Calculated properties

α-cristobalite SiO$_{2}$(101) at a hydroxyl coverage of 4.9 nm⁻² (one OH per silanol Si), reaction O-InEt2* + NH3 → O-InEt(NH2)* + C2H6 (co-reactant's ligand exchange; following O-H* + InEt3 → O-InEt2* + C2H6; the grafted In is bonded to one O and one OH of the surface), 1.63 nm² cell
functional: transition-state theory on HSE06-D3(BJ)//r2SCAN+rVV10
remark: r2SCAN+rVV10 missed its lab check on barriers; a lower path may exist
log10(k/s⁻¹) from the adsorbed state at 300 °C: 3.1
log10(k/s⁻¹) from the adsorbed state at 400 °C: 4.6